Np2Rh2Sn (P4/mbm) (uniaxially strained by +3% along [001]) was studied in r2SCAN, where its volume equals 21.4 Å³/atom.
Within v2-sregTM, MgTi3Fe4 (R-3m) (remark: doubtful) is found to have a density of states within about 0.2 eV of the Fermi level of 0.767 states/eV per atom, a spin polarisation near the Fermi level of -62.57 % and a largest spin moment on one atom of 1.062 μB.
Within HSE06, cubic SrSnO3 (Pm-3m) ((111) plane strained biaxially by +3%, remaining dimensions unchanged) is found to have a mean distance to the nearest neighbour of 2.237 Å, a shortest distance from Sr to its first shell of neighbours of 2.900 Å and a longest distance from Sr to its first shell of neighbours of 2.957 Å.
Within GLLB-SC, MgBeZn4S6 (Cm) (uniaxially strained by +2% along [100]) is found to have a hole mass (harmonic mean over directions) of 0.662 m_e.
Within PBEsol, K2LaNb5O15 (P4/mbm) (remark: without LO-TO splitting) is found to have a highest zone-center phonon of 910 cm-1.
Within mBEEF, Mg5Co6Al (Immm) (remark: doubtful: it includes the strain energy of another functional's geometry) is found to have a formation energy of 0.04 eV/atom.
Within SevenNet-0+D3(BJ) (machine-learned potential), Sr3Ga2O6 (R-3c) is found to have a formation energy of -2.44 eV/atom.
Mn5Co6Si (Immm) (+4.5% biaxial strain parallel to (001)) was studied in MACE-MPA-0 (machine-learned potential), where its volume equals 12.3 Å³/atom.
Within r2SCAN, Zr3Co2Cu3 (P-62m) (uniaxially strained by -2.25% along [0001]) is found to have a mean transverse strain of 0.892 %.
Cs2MgClI3 (Immm) was studied in r2SCAN, where its elastic Debye temperature equals 116.7 K.
Within MACE-MPA-0 (machine-learned potential), FeCo3Pd (P1) (P1 ordered phase) is found to have an energy relative to the Cm order of -6.352 meV/atom.
Within MACE-MPA-0 (machine-learned potential), Pd6AgAl2 (Fmmm) is found to have a bulk modulus of 143 GPa.